Calculated properties

bromellite (beryllia), hydrogen interstitial complexed with a lithium substitutional on beryllium, global-minimum configuration found for each charge state / DD-r²SCAN (remark: not checked against measurements) / lowest principal value of the force dipole tensor at defect charge q = 0 (positive when it dilates the crystal): 7.8 eV / second-largest principal component of the elastic dipole tensor for charge state 0 (positive if the defect expands the lattice): 11.1 eV / P1 in the 0 charge state (elastic dipole principal values ordered P1 ≥ P2 ≥ P3, positive for dilatation of the crystal): 11.3 eV
rutile stannic oxide in P4_2/mnm, molybdenum substitutional on tin, global-minimum configuration found for each charge state / DFT-r2SCAN (remark: the supercell may bias an open shell's anisotropy; not checked against measurements) / lowest principal value of the force dipole tensor at defect charge q = 0 (positive when it dilates the crystal): -2.6 eV / second-largest principal component of the elastic dipole tensor for charge state 0 (positive if the defect expands the lattice): -2.0 eV / P1 in the 0 charge state (elastic dipole principal values ordered P1 ≥ P2 ≥ P3, positive for dilatation of the crystal): -0.5 eV
bixbyite indium sesquioxide in Ia-3, zinc substitutional on indium complexed with a molybdenum substitutional on indium, global-minimum configuration found for each charge state / DFT-HSE06 (remark: the supercell may bias an open shell's anisotropy; not checked against measurements) / lowest principal value of the defect elastic dipole, q = +1, Fermi energy at the valence-band maximum (expansion positive): -7.7 eV / second-largest principal value of the elastic dipole tensor Pij at q = +1 with the Fermi level at the valence band edge (positive sign for expansion): -5.9 eV / elastic dipole tensor, max. principal value (q = +1, EF at VBM, > 0 for expansion): -4.8 eV
wurtzite GaN in P63mc, Ca on Ga's site next to Zn on Ga's site, in its lowest form at each charge / DFT-HSE06 (remark: the pair may not be bound; not checked against measurements) / lowest principal value of the defect elastic dipole, q = -2, Fermi energy at the valence-band maximum (expansion positive): 15.9 eV / second-largest principal value of the elastic dipole tensor Pij at q = -2 with the Fermi level at the valence band edge (positive sign for expansion): 16.7 eV / elastic dipole tensor, max. principal value (q = -2, EF at VBM, > 0 for expansion): 18.3 eV
ordered Hf0.5Zr0.5O2 in Pc, hydrogen interstitial complexed with a lanthanum substitutional on zirconium, ordered phase of the alloy, minimum-energy defect configuration at each q / DFT-HSE06 (remark: not checked against measurements) / lowest principal value of the force dipole tensor at defect charge q = 0 (positive when it dilates the crystal): 16.8 eV / second-largest principal component of the elastic dipole tensor for charge state 0 (positive if the defect expands the lattice): 20.1 eV / P1 in the 0 charge state (elastic dipole principal values ordered P1 ≥ P2 ≥ P3, positive for dilatation of the crystal): 22.2 eV
gallium(III) phosphide, phosphorus vacancy defect complexed with a magnesium substitutional on gallium, global-minimum configuration found for each charge state / DD-r²SCAN (remark: not checked against measurements) / lowest principal value of the defect elastic dipole, q = -2, Fermi energy at the valence-band maximum (expansion positive): -14.9 eV / second-largest principal value of the elastic dipole tensor Pij at q = -2 with the Fermi level at the valence band edge (positive sign for expansion): -11.5 eV / elastic dipole tensor, max. principal value (q = -2, EF at VBM, > 0 for expansion): 2.1 eV
rutile GeO2 in P42/mnm, Au on Ge's site, in its lowest form at each charge / DFT-r2SCAN (remark: the supercell may bias an open shell's anisotropy; not checked against measurements) / lowest principal value of the defect elastic dipole, q = -1, Fermi energy at the valence-band maximum (expansion positive): 13.0 eV / second-largest principal value of the elastic dipole tensor Pij at q = -1 with the Fermi level at the valence band edge (positive sign for expansion): 21.4 eV / elastic dipole tensor, max. principal value (q = -1, EF at VBM, > 0 for expansion): 25.6 eV
HfO2 in Pca21, Mg on Hf's site next to Ti on Hf's site, in its lowest form at each charge / DFT-HSE06 (remark: not checked against measurements) / lowest principal value of the defect elastic dipole, q = -2, Fermi energy at the valence-band maximum (expansion positive): -3.6 eV / second-largest principal value of the elastic dipole tensor Pij at q = -2 with the Fermi level at the valence band edge (positive sign for expansion): -0.3 eV / elastic dipole tensor, max. principal value (q = -2, EF at VBM, > 0 for expansion): 1.2 eV
θ-aluminium oxide, gallium substitutional on aluminum complexed with a fluorine substitutional on oxygen, global-minimum configuration found for each charge state / DD-r²SCAN (remark: the pair may not be bound; not checked against measurements) / lowest principal value of the defect elastic dipole, q = +1, Fermi energy at the valence-band maximum (expansion positive): 3.8 eV / second-largest principal value of the elastic dipole tensor Pij at q = +1 with the Fermi level at the valence band edge (positive sign for expansion): 5.0 eV / elastic dipole tensor, max. principal value (q = +1, EF at VBM, > 0 for expansion): 5.8 eV
α-quartz SiO2 in P3221, C on Si's site next to Mg on Si's site, in its lowest form at each charge / DFT-r2SCAN (remark: depends on the cell's size; not checked against measurements) / lowest principal value of the force dipole tensor at defect charge q = 0 (positive when it dilates the crystal): -15.6 eV / second-largest principal component of the elastic dipole tensor for charge state 0 (positive if the defect expands the lattice): 3.2 eV / P1 in the 0 charge state (elastic dipole principal values ordered P1 ≥ P2 ≥ P3, positive for dilatation of the crystal): 9.0 eV
beta-gallia, zirconium substitutional on gallium complexed with an iron substitutional on gallium, global-minimum configuration found for each charge state / DFT-r2SCAN (remark: the supercell may bias an open shell's anisotropy; not checked against measurements) / lowest principal value of the force dipole tensor at defect charge q = 0 (positive when it dilates the crystal): 13.1 eV / second-largest principal component of the elastic dipole tensor for charge state 0 (positive if the defect expands the lattice): 13.4 eV / P1 in the 0 charge state (elastic dipole principal values ordered P1 ≥ P2 ≥ P3, positive for dilatation of the crystal): 16.2 eV
zircon (ZrSiO4), phosphorus substitutional on silicon complexed with a fluorine substitutional on oxygen, global-minimum configuration found for each charge state / DFT-r2SCAN (remark: not checked against measurements) / lowest principal value of the force dipole tensor at defect charge q = 0 (positive when it dilates the crystal): 0.6 eV / second-largest principal component of the elastic dipole tensor for charge state 0 (positive if the defect expands the lattice): 2.6 eV / P1 in the 0 charge state (elastic dipole principal values ordered P1 ≥ P2 ≥ P3, positive for dilatation of the crystal): 8.3 eV